r2SCAN+rVV10 gives Pd2 Te3 Ti1 [P21/m] a layer-to-layer distance in the crystal of 6.67 angstrom and a shortest interatomic distance between layers of 3.69 angstrom. r2SCAN+rVV10 predicts that NpSb2O6 [C2/m] has a layer-to-layer distance in the crystal of 4.90 angstrom and a shortest interatomic distance between layers of 2.91 angstrom. r2SCAN+rVV10 gives As1 Nb1 Se5 [P21/m] a layer-to-layer distance in the crystal of 8.28 angstrom and a shortest interatomic distance between layers of 3.27 angstrom. r2SCAN+rVV10 predicts that B1 Ba1 Rh1 [P4/nmm] has a layer-to-layer distance in the crystal of 9.63 angstrom and a shortest interatomic distance between layers of 4.98 angstrom. r2SCAN+rVV10 predicts that Sn1 Te3 [Cmcm] has a layer-to-layer distance in the crystal of 13.53 angstrom and a shortest interatomic distance between layers of 4.11 angstrom. r2SCAN+rVV10 predicts that I7 Nb3 Te1 [P63mc] has a layer-to-layer distance in the crystal of 6.97 angstrom and a shortest interatomic distance between layers of 3.80 angstrom. r2SCAN+rVV10 predicts that HgVO3 [P-1] has a layer-to-layer distance in the crystal of 4.01 angstrom and a shortest interatomic distance between layers of 2.72 angstrom. r2SCAN+rVV10 predicts that Ca2 Ga1 Ir1 [R3m] has a layer-to-layer distance in the crystal of 7.21 angstrom and a shortest interatomic distance between layers of 4.24 angstrom. r2SCAN+rVV10 gives Te5 Y2 [Cmcm] a layer-to-layer distance in the crystal of 21.78 angstrom and a shortest interatomic distance between layers of 4.32 angstrom. r2SCAN+rVV10 predicts that DySBr [Pmmn] has a layer-to-layer distance in the crystal of 8.00 angstrom and a shortest interatomic distance between layers of 3.84 angstrom. r2SCAN+rVV10 predicts that Ba8IrAu2 [C2/m] has a layer-to-layer distance in the crystal of 7.86 angstrom and a shortest interatomic distance between layers of 4.62 angstrom. r2SCAN+rVV10 gives Ba1 Ga1 Rh1 [P4/nmm] a layer-to-layer distance in the crystal of 8.00 angstrom and a shortest interatomic distance between layers of 4.41 angstrom. r2SCAN+rVV10 gives Sc1 Te4 Ti1 [P2/m] a layer-to-layer distance in the crystal of 6.55 angstrom and a shortest interatomic distance between layers of 3.82 angstrom. r2SCAN+rVV10 gives Bi3 Rh1 Te1 [P21/m] a layer-to-layer distance in the crystal of 8.24 angstrom and a shortest interatomic distance between layers of 3.53 angstrom. r2SCAN+rVV10 gives Ba6AsN [C2/m] a layer-to-layer distance in the crystal of 6.79 angstrom and a shortest interatomic distance between layers of 4.47 angstrom. r2SCAN+U+rVV10 predicts that Cr2 Mo1 O8 [Cmm2] has a layer-to-layer distance in the crystal of 4.25 angstrom and a shortest interatomic distance between layers of 2.56 angstrom. r2SCAN+rVV10 predicts that F1 Ga1 Se1 [Pnnm] has a layer-to-layer distance in the crystal of 5.86 angstrom and a shortest interatomic distance between layers of 2.76 angstrom. r2SCAN+rVV10 predicts that holmium tritelluride (HoTe3) [Cmcm] has a layer-to-layer distance in the crystal of 12.78 angstrom and a shortest interatomic distance between layers of 4.31 angstrom. r2SCAN+rVV10 predicts that Au2SnTe2 [R-3m] has a layer-to-layer distance in the crystal of 7.42 angstrom and a shortest interatomic distance between layers of 3.88 angstrom. r2SCAN+rVV10 gives Ba1 Ni1 Sr3 [I4mm] a layer-to-layer distance in the crystal of 6.22 angstrom and a shortest interatomic distance between layers of 4.27 angstrom. r2SCAN+rVV10 gives Ga1 Se2 [P-1] a layer-to-layer distance in the crystal of 5.40 angstrom and a shortest interatomic distance between layers of 3.57 angstrom. r2SCAN+rVV10 predicts that Ba4NiPd [C2/c] has a layer-to-layer distance in the crystal of 8.92 angstrom and a shortest interatomic distance between layers of 4.49 angstrom. r2SCAN+rVV10 predicts that copper monotelluride (CuTe) [Pmmn] has a layer-to-layer distance in the crystal of 7.06 angstrom and a shortest interatomic distance between layers of 4.14 angstrom. r2SCAN+rVV10 gives F6 Hg2 K1 [C2/m] a layer-to-layer distance in the crystal of 5.38 angstrom and a shortest interatomic distance between layers of 2.47 angstrom. r2SCAN+rVV10 gives C5H3CuN5O2 [C2/c] a layer-to-layer distance in the crystal of 6.29 angstrom and a shortest interatomic distance between layers of 2.44 angstrom. r2SCAN+rVV10 gives In1 Se3 [P1] a layer-to-layer distance in the crystal of 6.45 angstrom and a shortest interatomic distance between layers of 3.34 angstrom. r2SCAN+rVV10 gives Ba3Rh [Cmcm] a layer-to-layer distance in the crystal of 7.31 angstrom and a shortest interatomic distance between layers of 4.61 angstrom. r2SCAN+rVV10 predicts that PtSbS4 [C2/m] has a layer-to-layer distance in the crystal of 5.67 angstrom and a shortest interatomic distance between layers of 3.54 angstrom. r2SCAN+rVV10 gives Br2 O1 U1 [Cm] a layer-to-layer distance in the crystal of 7.27 angstrom and a shortest interatomic distance between layers of 3.81 angstrom. r2SCAN+rVV10 predicts that C6H4CuN5 [P-1] has a layer-to-layer distance in the crystal of 6.26 angstrom and a shortest interatomic distance between layers of 2.32 angstrom. r2SCAN+rVV10 predicts that Pd1 Rh1 Sr6 [C2/m] has a layer-to-layer distance in the crystal of 6.36 angstrom and a shortest interatomic distance between layers of 4.35 angstrom. r2SCAN+rVV10 predicts that S3 Sb3 Se1 [P-1] has a layer-to-layer distance in the crystal of 8.25 angstrom and a shortest interatomic distance between layers of 3.25 angstrom.